{"formula": "Si-site Mo at the (110) twin boundary in NiSi (MnP structure type)", "case": "one solute atom per 0.68 nm²", "xc": "DFT-r2SCAN", "remark": "not checked against measurements", "solute segregation energy to the energetically preferred site from a substitutional site in bulk NiSi (negative if bound) [eV]": -1.30}